MACE-MPA-0 (machine-learned potential) gives a neutral Li vacancy in LiCu3 in I4/mmm (32-atom cell, Cu-rich) a defect formation energy of 1.08 eV.
GLLB-SC gives a two-dimensional structure of Hf<sub>3</sub>S<sub>8</sub>Zr in P-3m1 (2 ML) a hole mass (harmonic mean over directions) of 0.308 m_e.
PET-OMAD-S (machine-learned potential) gives SnGeSiN4 in Cc a bulk modulus of 181 GPa.
DFT-LDA predicts that Zn substituting for Ga in L12 Fe3Ga in Pm-3m (25% Zn) has a density of states within about 0.4 eV of the Fermi level of 0.826 states/eV per atom, a spin polarisation near the Fermi level of -12.31 %, a net spin moment of the cell of 26.3 μB and a largest spin moment on one atom of 2.163 μB.
DFT (PBEsol) predicts that F<sub>4</sub>FeMg in Cmmm has a shear modulus (Hill average) of 35.07 GPa, a Young's modulus (Hill average) of 94.74 GPa and a largest spin moment on one atom of 3.668 μB.
DFT (PBE) gives Ca<sub>3</sub>Cl<sub>2</sub>Cu<sub>2</sub>O<sub>4</sub> (101) in I4/mmm (7.6-Å-thick slab) a surface energy of 0.75 J/m2.
HSE06@PBE gives zinc-blende CdSe (110) (4.3-Å-thick slab) an electron affinity of 3.56 eV. When CdSe (hexagonal, P63mc) is measured, the electron affinity is 4.95 eV.
PW91 gives a (110) slab of NiRu (~9 Å thick ({100} of the parent cubic lattice), outermost Ru replaced by W) a calculated band gap of 0.00 eV.